Calculated properties

DFT-r2SCAN gives CaSnTeO6 in P312 an energy offset between the first and second valence bands of 0.12 eV. DFT-r2SCAN gives Sc3C2Br in P6_3/mmc an energy offset between the first and second valence bands of 0.00 eV. DFT-r2SCAN predicts that RbAuI4O12 in C2 has an energy offset between the first and second valence bands of 0.05 eV. DFT-r2SCAN predicts that TiGa2SrO6 in C2/c has an energy offset between the first and second valence bands of 0.00 eV. r2SCAN+rVV10 predicts that C18H18S4 in P2_1/c has an energy offset between the first and second valence bands of 0.00 eV. r2SCAN+rVV10 gives YHoRb2S4 in P2/m an energy offset between the first and second valence bands of 0.00 eV. DFT-r2SCAN gives BaO2 in C2/c an energy offset between the first and second valence bands of 0.04 eV. DFT-r2SCAN predicts that BaPtP2O8 in C2/m has an energy offset between the first and second valence bands of 0.67 eV. DFT-r2SCAN gives BaPtTeO6 in P312 an energy offset between the first and second valence bands of 0.09 eV. r2SCAN+rVV10 predicts that GaBi2Se4Cl in C2/m has an energy offset between the first and second valence bands of 0.05 eV. DFT-r2SCAN gives SnN2 in Pa-3 an energy offset between the first and second valence bands of 0.00 eV. r2SCAN+rVV10 predicts that C10H10O2S2 in C2/c has an energy offset between the first and second valence bands of 0.00 eV. r2SCAN+rVV10 gives CaCs3Ge2Cl9 in P-3m1 an energy offset between the first and second valence bands of 1.89 eV. r2SCAN+rVV10 predicts that C15H11BrN2O in P-1 has an energy offset between the first and second valence bands of 0.04 eV. r2SCAN+rVV10 predicts that Ba2SiSe4 in Pnma has an energy offset between the first and second valence bands of 0.00 eV. r2SCAN+rVV10 gives YFrSe2 in R-3m an energy offset between the first and second valence bands of 0.00 eV. r2SCAN+rVV10 gives C9H15NO4 in P-1 an energy offset between the first and second valence bands of 0.02 eV. r2SCAN+rVV10 predicts that ZrCs4O4 in P2_1/c has an energy offset between the first and second valence bands of 0.00 eV. DFT-r2SCAN predicts that K3ScNb2O8 in P-3m1 has an energy offset between the first and second valence bands of 0.01 eV. DFT-r2SCAN predicts that Ir2TiBa4O10 in Cmc2_1 has an energy offset between the first and second valence bands of 0.00 eV. r2SCAN+rVV10 gives SnBi2BaS6 in R3 an energy offset between the first and second valence bands of 0.72 eV. DFT-r2SCAN predicts that NaHSO4·H2O in Cc has an energy offset between the first and second valence bands of 0.00 eV. r2SCAN+rVV10 gives K4RbBr5 in I4/mmm an energy offset between the first and second valence bands of 0.00 eV. DFT-r2SCAN predicts that Al5As2PSe3 in Pmm2 has an energy offset between the first and second valence bands of 0.70 eV.